Calculated properties

formula  space group  case  theory  result
PtGeTe  P213  (100) surface  r2SCAN+rVV10  surface energy γ 1.08 J/m²
La2BiTe3  P-4m2  -  r2SCAN+rVV10  computed E_gap 0.00 eV